formula	symmetry	system	theory	remark	result
TiRu	Pm-3m	carbon trapped by the ruthenium vacancy, C coordination: 1 Ru + 4 Ti	r2SCAN	-	Bader charge on C -1.52 e; carbon atomic volume V from Bader partitioning 11.9 Å³
H/Ru(0001) (1 ML, fcc hollow)	-	C atom (bonded to F, and to 3 Ru of the surface) of intact adsorbed CF, at a coverage of 0.99/nm²	r²SCAN on r²SCAN+rVV10 geometries	at best metastable, as a reacted form is lower; a bond of the surface opens	net Bader charge of the carbon atom in the ground state 0.28 e; final-state Bader charge of C, including the core-hole charge -0.25 e; Bader electrons gained by the adsorbate upon core-hole creation (overestimates the charge transfer) 1.24
AlN(0001) with 0.75 F per top-layer Al atom	-	C atom (bonded to 3 H and Si, and to Al of the surface) of intact adsorbed SiMe3(NMe2), at a coverage of 1.00/nm²	r²SCAN on r²SCAN+rVV10 geometries	the slab has an unscreened polarization field; a bond of the surface opens	net Bader charge of the carbon atom in the ground state -0.96 e; final-state Bader charge of C, including the core-hole charge -1.55 e; Bader electrons gained by the adsorbate upon core-hole creation (overestimates the charge transfer) 0.15
clean C54-TiSi₂(001)	-	C atom (bonded to O and S, and to Si and Ti of the surface) of intact adsorbed COS, at a coverage of 0.64/nm²	r²SCAN on r²SCAN+rVV10 geometries	the thin slab distorts; the surface is metastable, as it has a lower form; partly dissociated, with a bond stretched by over 18%	net Bader charge of the carbon atom in the ground state -0.26 e; final-state Bader charge of C, including the core-hole charge -0.81 e; Bader electrons gained by the adsorbate upon core-hole creation (overestimates the charge transfer) 0.90
Mo(110)-(2×1) with 0.5 ML of O in threefold hollow sites	-	C atom (in C4H10N; bonded to 3 H and C; C-C 1.52 Å) of reacted Hf(NEt2)4 (split into C12H30HfN3 (on O) and C4H10N (on Mo)), at a coverage of 0.55/nm²	r²SCAN on r²SCAN+rVV10 geometries	other products may be lower	net Bader charge of the carbon atom in the ground state 0.06 e; final-state Bader charge of C, including the core-hole charge -1.08 e; Bader electrons gained by the adsorbate upon core-hole creation (overestimates the charge transfer) 0.42
TiN(111) with a full NH adlayer extending the nitrogen sublattice	-	C atom (in C4H12NSi; bonded to 2 H, N and C; one of 2 alike) of the adsorbed product of the step N-H* + SiH2(NEt2)2 → N-SiH2(NEt2)* + HNEt2, at a coverage of 1.08/nm²	r²SCAN on r²SCAN+rVV10 geometries	an idealized termination; the product may have lower forms; the hole is probably overscreened in this small cell	final-state Bader charge of C, including the core-hole charge -0.76 e; Bader electrons gained by the adsorbate upon core-hole creation (overestimates the charge transfer) 0.49
α-cristobalite SiO2(101) with 4.9 single silanols per nm²	-	C atom (in a molecule with no bond to the surface; bonded to 2 H, O and C; one of 2 alike) of intact adsorbed SiHMe(OEt)2, coverage 0.61 per nm²	r²SCAN on r²SCAN+rVV10 geometries	-	net Bader charge of the carbon atom in the ground state 0.47 e; final-state Bader charge of C, including the core-hole charge -0.58 e; Bader electrons gained by the adsorbate upon core-hole creation (overestimates the charge transfer) 0.05
bare Pd(111)	-	C atom (bonded to 3 C and Ru) of intact adsorbed Ru(EtCp)2, coverage 0.95 per nm²	r²SCAN on r²SCAN+rVV10 geometries	partly dissociated, with a bond stretched by over 18%	net Bader charge of the carbon atom in the ground state -0.10 e; final-state Bader charge of C, including the core-hole charge -1.22 e; Bader electrons gained by the adsorbate upon core-hole creation (overestimates the charge transfer) 0.85
hydroxyl-terminated hexagonal La₂O₃(0001) with a surface OH density of 10.0 nm⁻²	-	C atom (in C8H20N2OTa; bonded to 2 H, N and C; one of 2 alike) of the adsorbed product of the step O-Ta(NtBu)(NEt2)2* + H2O → O-Ta(NtBu)(NEt2)(OH)* + HNEt2 (earlier: Ta(NtBu)(NEt2)3 binds at O-H and loses NEt2 as HNEt2), at a coverage of 0.83/nm²	r²SCAN on r²SCAN+rVV10 geometries	one of several forms of this termination; the surface is metastable, as it has a lower form; the product may have lower forms	net Bader charge of the carbon atom in the ground state 0.41 e; full span of initial-state C 1s XPS shifts within the set of like atoms (highest − lowest) 0.32 eV
hydroxylated wurtzite ZnO(0001), with 5.6 bridging OH per nm²	-	C atom (in C10H14InO4; bonded to O and 2 C; one of 4 alike) of the adsorbed product of the step O-H* + In(acac)3 → O-In(acac)2* + Hacac, coverage 0.92 per nm²	r²SCAN on r²SCAN+rVV10 geometries	the slab has an unscreened polarization field; the product may have lower forms	net Bader charge of the carbon atom in the ground state 0.73 e; full span of initial-state C 1s XPS shifts within the set of like atoms (highest − lowest) 0.14 eV
amorphous HfO₂ with a surface fluorine density of 6.7 nm⁻²	-	C atom (bonded to 3 H and N; one of 6 alike) of intact adsorbed HfCp(NMe2)3, at a coverage of 0.84/nm²	r²SCAN on r²SCAN+rVV10 geometries	one small patch, and a learned potential made the glass; the surface is metastable, as it has a lower form	net Bader charge of the carbon atom in the ground state 0.40 e; final-state Bader charge of C, including the core-hole charge -0.76 e; Bader electrons gained by the adsorbate upon core-hole creation (overestimates the charge transfer) 0.11; full span of initial-state C 1s XPS shifts within the set of like atoms (highest − lowest) 0.65 eV
bare Co(0001)	-	C atom (bonded to H and 2 C, and to 2 Co of the surface) of intact adsorbed MgCp2, coverage 1.19 per nm²	r²SCAN on r²SCAN+rVV10 geometries	partly dissociated, with a bond stretched by over 18%; at best metastable, as a reacted form is lower	net Bader charge of the carbon atom in the ground state -0.30 e; final-state Bader charge of C, including the core-hole charge -1.22 e; Bader electrons gained by the adsorbate upon core-hole creation (overestimates the charge transfer) 0.70
clean (101) face of TiO₂ in the anatase structure	-	C atom (bonded to 3 H and N; one of 4 alike) of intact adsorbed SiMe2(NMe2)2, at a coverage of 0.86/nm²	r²SCAN on r²SCAN+rVV10 geometries	-	net Bader charge of the carbon atom in the ground state 0.23 e; final-state Bader charge of C, including the core-hole charge -0.82 e; Bader electrons gained by the adsorbate upon core-hole creation (overestimates the charge transfer) 0.13; full span of initial-state C 1s XPS shifts within the set of like atoms (highest − lowest) 0.27 eV
clean (111)-oriented Cu₂O surface	-	C atom (in C2H5Zn; bonded to 2 H, C and Zn) of reacted ZnEt2 (split into C2H5Zn (on Cu and O) and C2H5O (with O from the slab, with no bond to the surface)), at a coverage of 0.81/nm²	r²SCAN on r²SCAN+rVV10 geometries	another termination may be more stable; the surface is metastable, as it has a lower form; includes a rearrangement of the slab; other products may be lower	net Bader charge of the carbon atom in the ground state -0.22 e; final-state Bader charge of C, including the core-hole charge -1.10 e; Bader electrons gained by the adsorbate upon core-hole creation (overestimates the charge transfer) 0.26
hydroxylated β-Ga₂O₃(010) (5.8 terminal OH/nm², 5.8 bridging OH/nm²)	-	C atom (in C2H5O; bonded to 2 H, O and C) of the adsorbed product of the step OH* + EtOH → OEt* + H2O, at a coverage of 0.73/nm²	r²SCAN on r²SCAN+rVV10 geometries	the product may have lower forms	net Bader charge of the carbon atom in the ground state 0.57 e; final-state Bader charge of C, including the core-hole charge -0.56 e; Bader electrons gained by the adsorbate upon core-hole creation (overestimates the charge transfer) 0.17
Si₀.₅Ge₀.₅(100) with OH and H coadsorbed at the Si and Ge sites, respectively, of every dimer, on alternate sides of the row	-	C atom (in C2H5Zn; bonded to 3 H and C) of reacted ZnEt2 (split into C2H5Zn (on Ge and O) and C2H5 (on Si)), at a coverage of 0.82/nm²	r²SCAN on r²SCAN+rVV10 geometries	one random arrangement of the alloy; other products may be lower	net Bader charge of the carbon atom in the ground state 0.02 e; final-state Bader charge of C, including the core-hole charge -1.10 e; Bader electrons gained by the adsorbate upon core-hole creation (overestimates the charge transfer) 0.24
clean (100) facet of the cubic polymorph of TaN (distorted structure)	-	C atom (bonded to 3 H and C; one of 6 alike) of intact adsorbed W(NtBu)2(NMe2)2, at a coverage of 0.65/nm²	r²SCAN on r²SCAN+rVV10 geometries	the thin slab distorts; the surface is metastable, as it has a lower form; at best metastable, as a reacted form is lower; a bond of the surface opens; the hole is probably overscreened in this small cell; a charge-transfer final state, so the main line may lie higher	final-state Bader charge of C, including the core-hole charge -1.10 e; Bader electrons gained by the adsorbate upon core-hole creation (overestimates the charge transfer) 0.76
clean Si-Co-Si trilayer-terminated CoSi₂(111)	-	C atom (bonded to 3 H and N; C-N 1.44 Å) of intact adsorbed Al(NMe2)3, at a coverage of 0.91/nm²	r²SCAN on r²SCAN+rVV10 geometries	the hole is probably overscreened in this small cell	final-state Bader charge of C, including the core-hole charge -0.74 e; Bader electrons gained by the adsorbate upon core-hole creation (overestimates the charge transfer) 0.38
additional C atom in a-MoN	-	single cell, most stable site, neighbours Mo 2.02, 2.07, 2.07, 2.12, 2.16 Å	r2SCAN	a most stable site has a host atom moved to another place, and a lower one may have been missed; a learned potential made the glass	Bader charge on C -1.29 e; approximate partial volume of C 3.7 Å³; Δr_max over all host atoms (found for N) 2.80 angstrom
4H-SiC	P63mc	Be on Si's site next to F on C's site, 4H polytype, charge +1, on the C site with 4 Si at 1.89 Å and the Si site with 4 C at 1.89 to 1.90 Å, atom: C with 1 Be at 1.80 Å and 3 Si at 1.84 to 1.85 Å, 1.8 Å from the defect	r2SCAN	-	net Bader charge on C in the ground state -2.78 e; shift in the QTAIM atomic charge of C from its value in the defect-free crystal -0.05 e
clean Si(100)-p(2×2) surface with asymmetric dimers	-	C atom (in C5H5Mg; bonded to H, 2 C and Mg; one of 5 alike) of the adsorbed product of the step MgCp2 → Mg(C5H5)* + C5H5*, at a coverage of 0.85/nm²	r²SCAN on r²SCAN+rVV10 geometries	the product may have lower forms	net Bader charge of the carbon atom in the ground state -0.13 e; final-state Bader charge of C, including the core-hole charge -1.28 e; Bader electrons gained by the adsorbate upon core-hole creation (overestimates the charge transfer) 0.18; full span of initial-state C 1s XPS shifts within the set of like atoms (highest − lowest) 0.08 eV
am-InGaZnO₄ with a surface OH concentration of 6.9 per nm²	-	C atom (in C8H20N2OTa; bonded to N and 3 C) of the adsorbed product of the step O-Ta(NtBu)(NEt2)2* + H2O → O-Ta(NtBu)(NEt2)(OH)* + HNEt2 (earlier: Ta(NtBu)(NEt2)3 binds at O-H and loses NEt2 as HNEt2), at a coverage of 0.86/nm²	r²SCAN on r²SCAN+rVV10 geometries	one small patch, and a learned potential made the glass; the surface is metastable, as it has a lower form; the product may have lower forms	net Bader charge of the carbon atom in the ground state 0.51 e; final-state Bader charge of C, including the core-hole charge -0.67 e; Bader electrons gained by the adsorbate upon core-hole creation (overestimates the charge transfer) 0.15
β-Si3N4(0001) with 6.0 NH2 and 6.0 NH per nm²	-	C atom (in C6H14O3V; bonded to 3 H and C; one of 4 alike) of the adsorbed product of the step N-H* + VO(OiPr)3 → N-VO(OiPr)2* + iPrOH, coverage 0.67 per nm²	r²SCAN on r²SCAN+rVV10 geometries	the product may have lower forms	net Bader charge of the carbon atom in the ground state -0.04 e; final-state Bader charge of C, including the core-hole charge -1.11 e; Bader electrons gained by the adsorbate upon core-hole creation (overestimates the charge transfer) 0.13; full span of initial-state C 1s XPS shifts within the set of like atoms (highest − lowest) 0.14 eV
bare Ir(111) surface	-	C atom (in C7H9; bonded to H and 2 C, and to Ir of the surface; C-C 1.44 to 1.48 Å, C-surface Ir 2.19 Å; one of 3 alike) of the adsorbed product of the step Ru(EtCp)2 → Ru(EtCp)* + EtCp*, at a coverage of 0.98/nm²	r²SCAN on r²SCAN+rVV10 geometries	the product may have lower forms	net Bader charge of the carbon atom in the ground state -0.10 e; final-state Bader charge of C, including the core-hole charge -1.15 e; Bader electrons gained by the adsorbate upon core-hole creation (overestimates the charge transfer) 0.91; full span of initial-state C 1s XPS shifts within the set of like atoms (highest − lowest) 0.06 eV